First-principles data

crystal; case; functional; remark; result
a-Si3N4 with 4.3 NH2/nm² and 4.3 NH/nm²; "reaction OctPO3H2 → C8H18O3P* + H* (by O-H scission, opening one of the surface's Si-N bonds; OctPO3H2 = octylphosphonic acid), 2.33 nm² cell"; rev-vdW-DF2//r2SCAN+rVV10; "r2SCAN+rVV10 missed its lab check on barriers; a higher saddle may lie on the way; its edge-sharing tetrahedra may be unusually reactive; one patch of a glass that a learned potential made; the slab has a lower form"; "activation energy from the adsorbed state 0.09 eV; apparent barrier (transition state vs. separated reactants) -1.64 eV; highest barrier measured from an on-path minimum 0.20 eV"
Si0.5Ge0.5(100)-(2×1) with one Cl per dimer atom; "etch step (*Si)SiCl3 → *SiCl + SiCl2(g) (SiCl2 leaving; once the site has reacted with 2 Cl2), 1.22 nm² cell"; HSE06-D3(BJ)//r2SCAN+rVV10; "r2SCAN+rVV10 missed its lab check on barriers; includes the strain of a crowded layer; one random arrangement of the alloy"; "activation barrier 0.85 eV; ETS − E_products(ads) 0.27 eV"
α-cristobalite SiO2(101) with 4.9 single silanols per nm²; "reaction O-Zr(C5H5)(NMe2)2* + NH3 → O-Zr(C5H5)(NH2)(NMe2)* + HNMe2 (co-reactant's ligand exchange; following O-H* + ZrCp(NMe2)3 → O-Zr(C5H5)(NMe2)2* + HNMe2; the grafted Zr is bonded to one O of the surface), 1.63 nm² cell"; ωB97M-V//r2SCAN+rVV10; "r2SCAN+rVV10 missed its lab check on barriers; a barrierless path may exist; a higher saddle may lie on the way; a lower path may exist; other bonds change too"; "ΔE‡ (from an intermediate) 1.41 eV; apparent activation energy (TS relative to the separated reactants) -0.09 eV; ΔE‡_rev (referenced to an intermediate) 0.30 eV; ΔE‡_overall, largest rise from any state to a subsequent one, desorption step included 1.69 eV"
zinc-blende ZnS(110), with one H2S for each top Zn, a third of them split into SH and H; reaction S-H* + MoO2Cl2 → S-MoO2Cl* + HCl (first ligand exchange), 1.22 nm² cell; r2SCAN+rVV10; "this method missed its lab check on barriers; the reference surface relaxed to a lower form"; "activation barrier relative to the adsorbed state 0.78 eV; apparent activation energy (TS relative to the separated reactants) -0.05 eV; barrier for the back reaction of the adsorbed products 0.55 eV; ΔE‡_overall, largest rise from any state to a subsequent one, desorption step included 0.78 eV"